Simulation summary

| Compound | Method | Remark | Nb-Cl distance in the transition state (breaking bond) [Å] | Cl-Si distance in the transition state (forming bond) [Å] | Net Bader charge on the adsorbate in the transition state [e] | Zero-point correction to the forward barrier [eV] |
|---|---|---|---|---|---|---|
| step NbCl$_{5}$* + Si* → NbCl$_{4}$* + SiCl* on NbSi$_{2}$(10$\bar{1}$2) with Si termination | rev-vdW-DF2 | the saddle has no imaginary mode on a rigid slab | 2.63 | 2.56 | -1.35 | 0.00 |